[harmonic transition-state theory on optB88-vdW//rev-vdW-DF2] the reaction Ir(EtCp)* + O* → Ir* + cyclo[C(CH2CH3)(O)CHCHCHCH]* on Ir(211) (remark: the same calculation in rev-vdW-DF2 missed its lab check on barriers; an adsorbate's ring lies on the surface, and has nearly left its metal; the saddle is only one stage's, and another may be higher; DFT didn't follow the whole path): log10 of the forward rate coefficient in s⁻¹ per surface site at 200 °C, for unit coverages of the reactants = -17.1, log10 of the forward rate coefficient in s⁻¹ per surface site at 300 °C, for unit coverages of the reactants = -12.0, log10 of the forward rate coefficient in s⁻¹ per surface site at 400 °C, for unit coverages of the reactants = -8.5
[harmonic transition-state theory on RPBE//rev-vdW-DF2] reaction Ti(N(CH3)2)4* → Ti(N(CH3)2)3* + N(CH3)2* on Si-terminated C54-TiSi2(111) precovered with 3.9 N(CH3)2 per nm², 1.82 nm² cell (remark: the search may have missed a lower arrangement of the layer; may be too fast, as any rise to the separated fragments isn't counted; the reactant is unbound in this method, so this means little): log10 k_fwd (s⁻¹) at 200 °C = -24.9, log10 k_fwd (s⁻¹) at 300 °C = -18.7, log10 k_fwd (s⁻¹) at 400 °C = -14.4
[harmonic transition-state theory on RPBE//rev-vdW-DF2] reaction AlH2(Me-amd)* → AlH(Me-amd)* + H* on Al-terminated NiAl(100), Me-amd: N,N'-dimethylacetamidinate: log10 k_fwd (s⁻¹) at 200 °C = 8.2, log10 k_fwd (s⁻¹) at 300 °C = 9.2, log10 k_fwd (s⁻¹) at 400 °C = 9.8, log10 of the reverse rate constant in s⁻¹ at 300 °C, per site at unit coverages = 8.7, log10 of the reaction probability per incident gas molecule at 300 °C = 0.0
[harmonic transition-state theory on RPBE//rev-vdW-DF2] elementary step Ru(acac)2(CO)₂* → Ru(CH₃C(O)CHC(CH₂)O)(acac)(CO)₂* + H* on Ru(101̄5) with 5.9 Al nm⁻² preadsorbed, 1.69 nm² cell, acac: acetylacetonate (remark: may be too fast, as any rise to the separated fragments isn't counted): log10 k_fwd (s⁻¹) at 200 °C = 6.3, log10 k_fwd (s⁻¹) at 300 °C = 7.4, log10 k_fwd (s⁻¹) at 400 °C = 8.1, log10 of the reaction probability per incident gas molecule at 300 °C = -0.1
[harmonic transition-state theory on optB88-vdW//rev-vdW-DF2] reaction Co(iPr-amd)2* → Co(CH3CH(CH3)NC(CH3)NC(CH3)CH3)(iPr-amd)* + H* on Co/Si-terminated CoSi(100) precovered with 3.8 I per nm², 1.56 nm² cell, iPr-amd: N,N'-diisopropylacetamidinate (remark: the same calculation in rev-vdW-DF2 missed its lab check on clean surfaces' barriers; the program warned about an electronic state; the search may have missed a lower arrangement of the layer; may be too fast, as any rise to the separated fragments isn't counted): log10 k_fwd (s⁻¹) at 200 °C = 4.7, log10 k_fwd (s⁻¹) at 300 °C = 6.0, log10 k_fwd (s⁻¹) at 400 °C = 6.9
[harmonic transition-state theory on RPBE//rev-vdW-DF2] Hf(NH₂)F₂* → Hf(NH₂)F* + F* on Hf/N-terminated HfN(100): log10 k_fwd (s⁻¹) at 200 °C = 0.9, log10 k_fwd (s⁻¹) at 300 °C = 2.8, log10 k_fwd (s⁻¹) at 400 °C = 4.2, log10 of the reverse rate constant in s⁻¹ at 300 °C, per site at unit coverages = 4.8
[harmonic transition-state theory on optB88-vdW//rev-vdW-DF2] CH₂CH(O)CCH* + O* → CHCCH(CH)O* + OH* on Rh(100) (remark: the same calculation in rev-vdW-DF2 missed its lab check on barriers): log10 of the forward rate coefficient in s⁻¹ per surface site at 200 °C, for unit coverages of the reactants = 1.9, log10 of the forward rate coefficient in s⁻¹ per surface site at 300 °C, for unit coverages of the reactants = 3.8, log10 of the forward rate coefficient in s⁻¹ per surface site at 400 °C, for unit coverages of the reactants = 5.1, log10 of the reverse rate constant in s⁻¹ at 300 °C, per site at unit coverages = 3.9
[harmonic transition-state theory on RPBE//rev-vdW-DF2] the reaction Me-amd* → CH3NC(CH3)NCH2* + H* on Al/Cu-terminated η2-CuAl(001) (axes b < c < a), Me-amd: N,N'-dimethylacetamidinate: log10 k_fwd (s⁻¹) at 200 °C = -5.3, log10 k_fwd (s⁻¹) at 300 °C = -2.2, log10 k_fwd (s⁻¹) at 400 °C = 0.0, log10 of the reverse rate constant in s⁻¹ at 300 °C, per site at unit coverages = -0.2